DFT results

Task: estimate the r2SCAN+rVV10 result for orthorhombic PdK2Te2 in Immm.
Answer: net spin moment 0.00 μB per atom

Q: What does HSEsol give for tetragonal Ga7InMg16Ag8Te32 in I-42m?
A: The net spin moment is 0.00 μB per atom.